First-principles data

WVO₄ (Pnc2) was studied in PBEsol (remark: doubtful), where its maximum site-projected spin moment equals 1.376 μ_B.

Within PBE, Co₄NiSi₁₀ (C2/m) (-2.4% [010] uniaxial strain) is found to have a lattice constant a of 12.64 Å, a length of lattice vector b of 3.706 Å, a lattice parameter c of 9.356 Å, a density of 4.979 g/cm^3, a mean nearest-neighbour (NN) spacing of 2.306 Å and a shortest center-to-vertex distance in the Ni coordination polyhedron of 2.329 Å.

Within PBE, Lu₆Cr₆Mn₁₇ (Fm3̄m) is found to have a total magnetic moment per atom of 0.55 μ_B/atom.

InAgSi₂O₆ (I4̄2m) was studied in SevenNet-0 (machine-learned potential), where its E_form equals -1.70 eV/atom.